Computed values

When LaCrSe3 (space group Pnma) is calculated with r2SCAN meta-GGA, the magnetic moment is 0.0 μB/atom.
We ran r2SCAN meta-GGA on CuSi2P3 (space group Cc) and found that its magnetic moment is 0.0 μB/atom.